Computed values

* ZnInGe [F-43m]: DFT (PBE) (remark: doubtful: the cell is unstable against strain in DFT) elastic stiffness coefficient c11 44.75 GPa, elastic stiffness coefficient c12 47.38 GPa, elastic stiffness coefficient c44 -21.75 GPa
* K2S3 [Cmc2_1], (001) in-plane biaxial strain of -1.5%: DFT (PBEsol) total energy per atom referenced to zero strain 1.532 meV atom⁻¹, mean biaxial stress (tension positive) -0.632 GPa
* LaTiNO2 [Pmma], external pressure of 5 GPa: DFT (PBE) conduction-band effective mass 0.46 m0
* WSi [Cmmm]: DFT (PBEsol) average DOS within approximately ±0.2 eV of the Fermi level 0.574 states/eV per atom, polycrystalline shear modulus in the Voigt-Reuss-Hill approximation 86.19 GPa, Hill Young's modulus E_H 230.5 GPa, isotropic Poisson ratio (VRH) 0.337, polycrystalline longitudinal sound velocity 5.329 km s⁻¹, isotropic aggregate V_S 2.641 km s⁻¹